Simulation summary

1. gaseous WS2, name: tungsten disulfide: CCSD(T)//ωB97X-D3(BJ) (remark: not checked against measurements) anion vertical detachment energy 2.93 eV
2. adsorbed SiF₂N(CH₃)₂ on Si-terminated C54-TiSi₂(111): RPBE//rev-vdW-DF2 (remark: the same calculation in rev-vdW-DF2 missed its lab check) formation energy, gas references CH₄, NH₃, SiH₄, HF and H₂ -0.62 eV
3. a-Al₂O₃/a-SiO₂ interface with a nearby oxygen vacancy, d = 4.1 Å from interface 2 into a-Al₂O₃, local coordination 3 × Al: HSE06 (remark: one site in one model; a metastable level; includes a wider rearrangement of the stack; the carrier is trapped on other atoms nearby; this method missed its lab check; includes rebonding) vertical charge transition level above the VBM of amorphous Al₂O₃ (charge +1 → 0) 5.90 eV, lattice relaxation energy following the vertical +1 → 0 transition 1.84 eV, vertical charge transition level above the VBM of amorphous Al₂O₃ (charge 0 → +1) 1.09 eV, lattice relaxation energy following the vertical 0 → +1 transition 2.97 eV, mass-weighted atomic displacement on charge capture or emission, ΔQ (+1/0) 22.4 amu^½ Å
4. wurtzite Al₀.₆₇Sc₀.₃₃N containing 8.33 at.% boron relative to total cations, (0001)-oriented film at -1% biaxial strain, single Al₂₈Sc₁₆B₄N₄₈ special quasirandom structure: r²SCAN+rVV10 (remark: not checked against measurements) a-axis lattice constant 3.213 Å, lattice parameter c 4.981 Å
5. H-terminated Si(110) (one H per top-layer Si atom), reaction Si-H* + PCl3 → Si-PCl2* + HCl, 1.25 nm² surface unit cell, gas-phase pressure of 10 Pa: transition-state theory on optB88-vdW//r²SCAN+rVV10 (remark: r2SCAN+rVV10 missed its lab check on sticking probabilities; with estimated vibrations) log10 of the surface reaction rate constant relative to the adsorbed state, k in s⁻¹, T = 250 °C -4.6
6. monoclinic (P21/c) Hf0.5Zr0.5O2 with N on 9.38% of the anion sites and compensating vacancies on 4.69% of the O sites, stress-free, one quasi-random Hf16Zr16O55N6 cell: r²SCAN (remark: not checked against measurements; a more distorted form of the stress-free polar phase is lower) energy relative to the polar o-phase (Pca2_1) -74.9 meV per formula unit
7. bimolecular gas-phase exchange SiH(CH₃)₃ + Si₂H₆ → SiH₂(CH₃)₂ + CH₃SiH₂SiH₃: PBE0-D3(BJ)//ωB97X-D3(BJ) (remark: not checked against measurements) ΔH_rxn at 298 K 5.1 kJ/mol
8. HfSiO4 in I41/amd, vacancy of Si, in its lowest form at each charge: HSEsol (remark: a doubtful state; not checked against measurements) P_min (q = -4, E_F at VBM), lowest principal value of the elastic dipole tensor P_ij (P > 0 for expansion) 5.4 eV, intermediate principal value of the elastic dipole tensor (positive = expansive) for charge state -4, Fermi level at the VBM 6.4 eV, most positive principal value of the elastic dipole tensor for charge state -4, Fermi level pinned at the VBM (positive for an expansive defect) 20.2 eV